We ran r²SCAN on an ordered alloy with Sc on 1 of 8 Al sites in AlN in P63mc (wurtzite structure, neutral Al7ScN8 cell of symmetry P3m1, in tension along [0001], other stresses relaxed) and found that its volume change (at 15% tensile strain) is 10.5 %, its volume change (at 15.6% tensile strain) is 11.1 % and its volume change (at 16% tensile strain) is 11.4 %.
When Si-Si scission by F⁻(aq) (Si model cluster: SiH2(SiH3)-SiH3) (3 extra explicit H2O, [etchant] = 1 M, associative pathway) is calculated with PBE0-D3(BJ)/SMD//B3LYP-D4 (remark: this method missed its lab check; no saddle was found, so a constrained structure stands in for it), the Gibbs energy of the second transition state relative to the separated reactants (Si-Si breaks, 25 °C) is 107.7 kJ/mol.
When Zn-substituted GaAs (F-43m, 1.56% Zn occupancy on the Ga site, 3.4×10²⁰ cm⁻³) (neutral dopants in a periodic supercell, undoped r2SCAN lattice parameters, without SOC) is calculated with LAK on r2SCAN geometries (remark: not checked against measurements), the Fermi level below the valence band edge is 0.138 eV and the Fermi level below the conduction band edge is 1.529 eV.
We ran r2SCAN+rVV10 on the reaction O-AlEt2* + H2O → O-AlEt(OH)* + C2H6 (co-reactant's ligand exchange; following O-H* + AlEt3 → O-AlEt2* + C2H6; the grafted Al is bonded to one O and one OH of the surface) on hydroxylated (0001) surface of α-Al2O3 with a bridging OH density of 15.3 nm⁻² (1.37 nm² supercell) (remark: this method missed its lab check on barriers) and found that its activation barrier (from the adsorbed state) is 0.65 eV, its transition-state energy (relative to the separated reactants) is -0.05 eV and its reverse barrier (from the adsorbed products) is 2.06 eV.
When a Ga atom (bonded to 5 O; 3.34 Å from the defect) at an O vacancy (charge 0; the missing O was bonded to 3 Ga; nearest metals Ga at 1.3 Å, Ga at 1.7 Å, Ga at 2.4 Å, Ga at 3.3 Å and Ga at 3.7 Å) in amorphous form of Ga2O3 is calculated with r²SCAN (remark: such values missed their lab check; a learned potential made the glass), the quadrupole coupling C_Q of ⁷¹Ga is 12.1 MHz and the field-gradient asymmetry η is 0.02.
When a substrate-free HfO2 film with a thickness of 4 cation layers, cut parallel to the (011) plane of the polar Pca21 crystal (polar axis ∥ c, H2O adsorbed on both sides (3 per side per 37 Å² cell), the positive side losing 1 H⁺ per cell to the negative side) is calculated with r2SCAN+rVV10 (remark: not checked against measurements), the mean Bader charge of H2O bound to no cations (at the polarization's negative face) is 0.00 e, the mean bond length of H2O bound to 1 cation (at the polarization's negative face) is 2.24 Å and the mean Bader charge of H2O bound to 1 cation (at the polarization's negative face) is 0.02 e.
When an Al atom (bonded to 3 O at 1.78 to 1.82 Å and 1 Al at 2.58 Å; 1.8 Å from the defect's centre; 1.9 Å into the amorphous Al2O3 from the interface at the Ga face (0001) of GaN) at an O vacancy (charge 0; 2.7 Å into the amorphous Al2O3 from the interface at the Ga face (0001) of GaN) in a stack of GaN(0001)–Al2O3 interface structure is calculated with r2SCAN ΔSCF on HSE06 geometries (remark: atoms' shifts narrowly missed their lab check; one small model of the interface; the glass has partly ordered; the frozen core made Al's shifts 12% off in test molecules), the core-level Al 2p binding-energy shift (relative to the same atom without the defect) is -1.21 eV.
When As_Ga in wurtzite GaN (q = +1, S = 1/2, approximately C_3v symmetry) is calculated with r2SCAN on HSE06 geometries (remark: this charge is never the stable one), the net spin on all the As atoms is 0.19 electrons, the net spin on all the Ga atoms is 0.05 electrons and the net spin on all the N atoms is 0.76 electrons.
We ran PBEsol on a single Co adatom on bare α-quartz SiO2(0001), closed by siloxane bridges (remark: the same calculation in r2SCAN+rVV10 missed its lab check on barriers) and found that its hopping diffusion barrier in the easiest direction is 0.094 eV and its hopping diffusion barrier in the second easiest direction is 0.101 eV.
When wurtzite AlN with Ca on 12.5% of the cation sites and Hf on 12.5% of the cation sites (stress-free, one quasi-random Al36Ca6Hf6N48 cell) is calculated with r2SCAN+rVV10 (remark: this method missed its lab check), the electromechanical coupling kt² is 13.1 %.
When the reaction Mo(NMe2)4 → Mo(NMe2)3* + NMe2* (Mo(NMe2)4 = tetrakis(dimethylamido)molybdenum) on bare Mo(110) (1.12 nm² cell) is calculated with r2SCAN+rVV10 (remark: other bonds change too), the Mo-N distance at the transition state (a bond that the reaction breaks) is 2.77 Å and the lower bound on the transition state's imaginary frequency is 51 cm-1.
When YAl in Pm-3m (r2SCAN-relaxed structure) is calculated with r²SCAN, the product ρλ of resistivity and mean free path (constant mean free path) is 22.9 ×10⁻¹⁶ Ω m².